Simulation summary

diamond cubic silicon, pair made of interstitial oxygen and sulfur on a lattice site (Oᵢ–S(Si)), charge 0, Cs symmetry, local vibrational mode: the 2nd highest of 2, mostly of atoms other than the defect's O and S; r²SCAN; harmonic wavenumber ν̃ 533 cm^-1; harmonic vibrational frequency (64-site supercell, single k-point) 534 cm^-1; ¹⁸O-labelled mode wavenumber in the harmonic approximation (label replacing the ¹⁶O of the defect) 532 cm^-1
homogeneous gas-phase protolytic reaction between RuOF₄ and HCl producing RuOClF₃ and HF; ωB97M-V//ωB97X-D3(BJ) (remark: this method missed its lab check on activation energies; part of the path wasn't followed, so the barrier may be higher); Δ‡H at 298 K (singlet PES, referenced to separated reactants) 40.1 kJ mol⁻¹
aqueous-phase Ge–Ge cleavage reaction of GeH(OH)₂-GeH₃ (a cluster model for Ge) with F⁻, associative alternative to the lowest reaction path identified, at 1 M etchant with 3 more explicit waters; ωB97M-V/C-PCM//B3LYP-D4 (remark: this method missed its lab check; ωB97M-V's barriers for Ge and SiGe are far above those from measured etch rates); effective activation Gibbs energy at 25 °C (maximum rise above the lowest preceding minimum, reactants included) 108.3 kJ mol⁻¹
MoBr₄···SiH₄ precursor complex on the gas-phase oxidative-addition pathway to MoH(SiH₃)Br₄, triplet multiplicity; PBE0-D3(BJ)//ωB97X-D3(BJ) (remark: not checked against measurements); enthalpy at 298 K with respect to the infinitely separated reactants -9.7 kJ mol⁻¹
fcc Ir(111) with 12.7 O atoms per nm², deposited at random and annealed, mean of 2 samples, 102 Å² surface cell; r²SCAN (remark: some of the deposited atoms didn't stay); d_Ir-O (mean, added atom–substrate bonds) 2.00 angstrom
shorted metal-ferroelectric-metal structure of Pca2_1 Hf₀.₅Zr₀.₅O₂(001) with Ru(0001) as top and bottom electrodes, abrupt monodomain MFM stack, ordered alloy of 8 cation layers, hcp Ru strained to the ferroelectric's lattice, P with respect to cubic fluorite; PBEsol on r2SCAN+rVV10 geometries (remark: the same calculation in r2SCAN+rVV10 missed its lab check; the electrode is strained by up to 5.9%; includes any change in the interface's bonding); change in the interfacial barrier EC − EF on ferroelectric switching (P away from minus toward the electrode) -0.19 eV
ZrO₂ in space group Pca2₁ (No. 29), +3% biaxially strained (111) film, homogeneous polarization reversal, O ions traversing the metal planes, Pbcm path; GGA-PBEsol (remark: the same calculation in r2SCAN+rVV10 missed its lab check; real films switch at far lower fields); Ec (intrinsic, max. path slope, forward) 15.3 MV/cm; ideal coercive field from the steepest point of the switching energy profile, backward 15.3 MV/cm
InAs (F-43m), antiphase boundary on (110), after sliding sideways from the ideal structure, under 2% compressive biaxial strain in the plane; LDA on r2SCAN geometries (remark: not checked against measurements); planar fault energy 393 mJ/m²